First-principles data

Calculations on the gas-phase dissociative ionization e⁻ + AlH2(OH2) → AlH2⁺ + H2O + 2 e⁻ with r²SCAN-D4//ωB97X-D3(BJ) (remark: not checked against measurements) yield a thermodynamic threshold energy at 0 K of 7.95 eV.

With ωB97M-V//ωB97X-D3(BJ), we obtain for gaseous MoOI2 (remark: the singlet is spin-contaminated, so the true gap may be twice this) a singlet–triplet energy difference (singlet minus triplet) of 28.8 kJ/mol.

Calculations on gaseous dmbd (10 Pa in 100 Pa of N2, dmbd: 2,3-dimethylbutadiene) with unimolecular rate theory on r²SCAN-D4//PBE0-D3(BJ) (remark: the same calculation in ωB97M-V missed its lab check on main-group rates; faster routes may be missing) yield a log10 of the upper limit to the total single-step unimolecular decomposition rate in s⁻¹ at 100 °C of -27.7, a log10 of the upper limit to the total single-step unimolecular decomposition rate in s⁻¹ at 200 °C of -17.6, a log10 of the upper limit to the total single-step unimolecular decomposition rate in s⁻¹ at 300 °C of -11.0, a log10 of the upper limit to the total single-step unimolecular decomposition rate in s⁻¹ at 400 °C of -6.3 and a lower bound on the temperature at which the total one-step unimolecular decomposition rate reaches 0.01 s⁻¹ of 530 °C.

Calculations on the reaction SiCl3I* → SiCl3* + I* on Ru/Si-terminated CsCl-type RuSi(110) with optB88-vdW//rev-vdW-DF2 (remark: the same calculation in rev-vdW-DF2 missed its lab check) yield a forward activation barrier from the adsorbed reactant of 0.35 eV and a transition-state energy referenced to the vapour-phase reactant of -0.44 eV.

Calculations on F at the Σ5 (310)[001] symmetric tilt grain boundary of Rh (fcc) (1.09 solute atoms/nm²) with RPBE (remark: the same calculation in r2SCAN missed its lab check) yield an impurity segregation energy at its preferred segregation site, relative to its preferred site in bulk rhodium (negative if bound) of -1.33 eV.

Calculations on an isolated 0.42 nm thick (100) slab of NTi in Fm-3m (2 monolayers, 300 K, transport along [001]) with RPBE on rescaled r²SCAN geometries (remark: not checked against measurements) yield a ballistic conductance per unit width of 6.92 G₀/nm, a specific ballistic conductance G_b/A of 1.25 ×10¹⁵ S/m², a ballistic G/A as a fraction of the bulk value of 1.14 and an electrical conductivity normalized to the bulk value for the same constant relaxation time of 0.945.

Calculations on an isolated 0.68 nm thick (110) slab of MoSi2 in I4/mmm (thickness: 3 atomic layers, top-side adsorbate: ordered F at 5.6 atoms/nm², temperature: 300 K, transport direction: [1-1-1]) with PBEsol on rescaled r²SCAN geometries (remark: not checked against measurements) yield a width-normalised ballistic conductance for a chemical potential shift of -0.2 eV of 7.26 G₀/nm, a width-normalised ballistic conductance for a chemical potential shift of -0.1 eV of 6.57 G₀/nm, a width-normalised ballistic conductance for a chemical potential shift of +0.1 eV of 4.12 G₀/nm and a width-normalised ballistic conductance for a chemical potential shift of +0.2 eV of 4.48 G₀/nm.

With DFT-PBEsol, we obtain for Be on Ru's site in hcp Ru in P63/mmc (remark: this method missed its lab check) a P_min, lowest principal value of the elastic dipole tensor P_ij (P > 0 for expansion) of -6.6 eV, an intermediate eigenvalue of the elastic dipole tensor (positive for lattice expansion) of -6.6 eV and a largest principal value of the elastic dipole tensor (positive for lattice expansion) of -5.5 eV.

Calculations on C on Si's site in ZrSi2 in Cmcm (the 4c Si site whose nearest neighbor is Si at 2.60 Å) with RPBE + defect scattering theory (remark: not checked against measurements) yield an orientationally averaged specific residual resistivity (dilute limit) of 31.5 μΩ cm per at.%.

With HSE06+D3(BJ)//r²SCAN+rVV10, we obtain for a single Rh adatom on α-cristobalite SiO2(101) with 2.4 OSiMe3 and 2.4 OH per nm² (unreacted adsorbed state) (remark: the same calculation in r2SCAN+rVV10 missed its lab check; an atom lies within the surface; rests on an intact structure that is metastable against reacting with the surface) an energy required to remove the adatom from the surface to vacuum as a free atom of 1.49 eV.

With ωB97M-V//ωB97X-D3(BJ), we obtain for the gas-phase dissociation SeO(OH)2⁺ → Se(OH)2 + O⁺ (remark: not checked against measurements) a dissociation energy at 0 K of 7.33 eV.

With optB88-vdW on rev-vdW-DF2 geometries, we obtain for an ordered monolayer of the amine C12H27N (R-NH2 → RNH2*, R = dodecyl) on clean molybdenum (110) surface (4.09 molecules per square nanometre, with 2 in the computational cell) (remark: not checked against measurements) a SAM formation energy per molecule vs the unfunctionalized surface and gas-phase precursor (negative if exothermic) of -2.39 eV.

With HISS, we obtain for Cl_i in amorphous InGaZnO4 (at a site where it rests at charge -1 as a chloride ion, with Cl bonded to Ga at 2.50 Å, In at 2.66 Å, Zn at 2.77 Å, In at 2.96 Å, Fermi level at the conduction band minimum, against ½Cl2) (remark: a learned potential made the glass; not checked against measurements; one site in one model) an E_form, charge state -1 of -1.31 eV.

Calculations on the boron–antimony neutral-atom pair in isolation (lowest state found, referenced to the free atoms) with scalar-relativistic Hartree-Fock (remark: not checked against measurements) yield an interaction energy ΔE_int at 0.125 Å of 11580.5 eV, an interaction energy ΔE_int at 0.15 Å of 8446.2 eV, an interaction energy ΔE_int at 0.2 Å of 4972.2 eV, an interaction energy ΔE_int at 0.25 Å of 3123.7 eV, an interaction energy ΔE_int at 0.3 Å of 2055.4 eV and an interaction energy ΔE_int at 0.35 Å of 1417.7 eV.

Calculations on the reaction H* + H* → H2(g) (recombinative desorption) at the two atoms of one dimer (Si-H and Si-H) on otherwise clean pseudomorphic Si0.75Ge0.25(001)-2×1 on Si (−1.0% in-plane strain) (2.36 nm² surface cell) with r²SCAN+rVV10 (remark: one random arrangement of the alloy) yield a change in activation barrier due to zero-point energy of -0.10 eV and a difference in zero-point energy between the separated products and the reactant state (products minus reactant) of -0.16 eV.

Calculations on H interstitial in amorphous In-Ga-Zn-O (In:Ga:Zn = 1:2:1) with DFT-HSE06 (remark: a learned potential made the glass; the activation energy is too high, to judge by measurements) yield a spread (σ) between samples of the long-range migration energy barrier from the most stable site, charge +1 of 0.16 eV.

With scalar-relativistic r²SCAN, we obtain for the manganese–technetium neutral-atom pair in isolation (lowest of the calculated electronic states) a highest occupied molecular orbital energy at a separation of 0.25 Å of -4.58 eV, a highest occupied molecular orbital energy at a separation of 0.3 Å of -7.33 eV, a highest occupied molecular orbital energy at a separation of 0.35 Å of -7.18 eV, a highest occupied molecular orbital energy at a separation of 0.4 Å of -5.75 eV, a highest occupied molecular orbital energy at a separation of 0.45 Å of -4.02 eV and a highest occupied molecular orbital energy at a separation of 0.5 Å of -3.56 eV.

Calculations on the point defect W_i in 4H-CSi (4H polytype, charge +1, spin 1/2, about C3v symmetry, nucleus: Si with 4 C at 1.88 to 1.89 Å, 3.67 Å from the atom with the most spin, mean of 3 alike) with r²SCAN on HSE06 geometries (remark: the isotropic part lacks core polarization) yield a Si-29 contact hyperfine constant of -15.1 MHz and an axial component b of the ²⁹Si hyperfine tensor (A∥ = a + 2b) of -1.23 MHz.

Calculations on the aqueous cleavage of the Si-C bond of Si(OH)F2-CH3 (a cluster model of a low-k organosilicate) by OH⁻ (3 further explicit waters, etchant at 1 mol/L, associative path) with LC-ωPBE-D3(BJ)/SMD//B3LYP-D4 (remark: this method missed its lab check; the change with temperature is unreliable) yield a log10 of the per-bond transition state theory rate in s⁻¹ at 80 °C in 1 M etchant of -10.5.

Calculations on a Ga atom (bonded to 4 O; 3.64 Å from the defect) at interstitial H (charge -1; as H on metal; nearest metals Zn at 1.8 Å, In at 1.9 Å, In at 2.8 Å, Zn at 3.1 Å and Ga at 3.3 Å) in amorphous oxide with a metal composition of In:Ga:Zn = 3:1:2 with HSE06 on r²SCAN geometries (remark: such values missed their lab check; a learned potential made the glass; usually not the lowest form at this charge) yield a nuclear quadrupole coupling constant C_Q of ⁷¹Ga of 26.4 MHz.

Calculations on an As atom (bonded to 4 Ga at 2.45 to 2.46 Å; 7.0 Å into the GaAs from the interface) in a stack of HfO2 on (110) GaAs with DFT-HSE06 (remark: one small model of the interface) yield an arsenic partial atomic charge (IAO scheme, ground state) of -0.08 e.

With ωB97M-V//r²SCAN+rVV10, we obtain for ZrCl4 on fluorinated monoclinic HfO2(-111) with 18.3 F/nm² (intact molecule, surface coverage 0.76 nm^-2) (remark: not checked against measurements; partly dissociated, with a bond stretched by over 18%; the surface is metastable, as it has a lower form) a ΔE_ads (negative means binding) of -1.06 eV.

With r²SCAN-D4//ωB97X-D3(BJ), we obtain for the gas-phase dissociative electron attachment e⁻ + AsHPh → AsH + Ph⁻ (remark: not checked against measurements) a thermodynamic threshold energy at 0 K of 2.11 eV.

Calculations on a Ga atom (bonded to 4 O; 3.86 Å from the defect) at an O vacancy holding one H (charge -1; as H on metal; the missing O was bonded to 3 In and 1 Ga; nearest metals In at 2.0 Å, Ga at 2.1 Å, In at 2.2 Å, In at 2.4 Å and Ga at 3.2 Å) in amorphous In-Ga-O with In:Ga = 1:1 with DFT-r2SCAN (remark: such values missed their lab check; a learned potential made the glass; it may ionize in a larger cell; metals trap two of the electrons, and in HSE06 such forms are almost never as stable as charge +1) yield a nuclear quadrupole coupling constant C_Q of ⁷¹Ga of 6.1 MHz and an electric field gradient asymmetry parameter of 0.20.